DFT results

1. trigonal Ho2CF2 (space group P-3m1): r2SCAN maximum IR mode intensity 2326 km/mol per formula unit, volume-normalized sum of all IR mode intensities 74.89 km/mol per Å³, strongest IR peak intensity normalized to the sum of all IR intensities 44 %, maximum phonon frequency ω_max at the Gamma point (no NAC) 563 1/cm